{"formula": "Ag2CuGaF6", "sg": "P21/c", "xc": "r²SCAN", "free-carrier plasma frequency [eV]": 1.24, "Fermi velocity vF (rms) [×10⁵ m/s]": 1.65, "resistivity–mean free path product (ρλ) [×10⁻¹⁶ Ω m²]": 96.9, "lowest free-carrier plasma energy [eV]": 1.20, "maximum plasma frequency [eV]": 1.26, "ρλ product along the best axis [×10⁻¹⁶ Ω m²]": 81.4}
{"formula": "Sc2BiAs", "sg": "P63/mmc, #194", "xc": "r²SCAN", "mean imaginary dielectric constant ε₂ due to interband transitions at wavelengths of 800 to 2500 nm": 13}
{"formula": "PuHCl3", "sg": "P-1, #2", "xc": "r²SCAN+rVV10", "effective electron mass at 4° to the a direction [m₀]": 8.3}
{"formula": "Ni2Cu3Zn3", "sg": "P-62m, #189", "xc": "r²SCAN", "occupation n_3d per Ni atom": 9.1, "occupied Ni 3d band centre relative to EF [eV]": -1.68, "occupation n_3d per Cu atom": 9.8, "occupied Cu 3d band centre relative to EF [eV]": -2.97, "occupation n_3d per Zn atom": 10, "occupied Zn 3d band centre relative to EF [eV]": -7.44}
{"formula": "Ag3AsSe3", "sg": "C2/c, #15", "xc": "r²SCAN", "energy separation ΔE to the next valence band [eV]": 0.00}
{"formula": "NpRh3", "sg": "Pm-3m, #221", "xc": "r²SCAN", "mass per unit volume [g/cm³]": 13.9}
{"formula": "GdSb2O4Cl", "sg": "P4/mmm, #123", "xc": "r²SCAN", "enthalpy of formation [eV/atom]": -2.15}
{"formula": "C10H11BrN4", "sg": "P-1, #2", "xc": "HSE", "computed minimum direct energy gap [eV]": 4.41, "bandgap calculated with spin–orbit coupling (SOC) [eV]": 4.31}
{"formula": "Ta4Nb5W2", "sg": "P-1", "xc": "r²SCAN", "Ta 5d contribution to N(EF) in states per eV per Ta atom": 1.01, "Nb 4d contribution to N(EF) in states per eV per Nb atom": 0.98, "W 5d contribution to N(EF) in states per eV per W atom": 0.68}
{"formula": "TiS", "sg": "P63/mmc", "xc": "r²SCAN", "Ti 3d contribution to N(EF) in states per eV per Ti atom": 1.29, "S 3p contribution to N(EF) in states per eV per S atom": 0.050}
{"formula": "Na3CePu3S8", "sg": "R-3m, #166", "xc": "r²SCAN+rVV10", "effective valence band density of states (300 K) [per cm³]": 9.5e+20, "energy separation to the next valence band of the same spin [eV]": 0.00, "splitting between the highest spin-up and highest spin-down valence states [eV]": 1.48}
{"formula": "Rb2VS3", "sg": "Cmcm, #63", "xc": "r²SCAN+rVV10", "computed band gap [eV]": 0.98}